## BiS$_{2}$ (space group C2/m, monoclinic)
r²SCAN+D3(BJ) results
cell volume per atom: 24.0 Å³ per atom

## (11$\bar{2}$0) NiAgCu$_{4}$Al$_{2}$ surface (space group R3m, rhombohedral), 4.1 Å thick film
DFT (r2SCAN) results
work function Φ: 4.49 eV

## 6H-BaFeO3 (space group P63/mmc), Rh substituting for Fe (site 1 of 2), 1 in 6
DFT (r2SCAN) results
cell length a: 5.656 Å
unit cell dimension c: 13.75 Å
average of the 6 shortest interatomic distances from the doping site: 2.041 Å
relative change in volume per atom: 1.737 %

## ordered SnS$_{1.5}$Se$_{0.25}$Te$_{0.25}$ (space group P3m1, trigonal), Al-on-Sn substitution (site 4 of 4), site fraction 1/16
HSE06+D3(BJ) results
remark: doubtful
ΔE$_{sub}$: -0.93 eV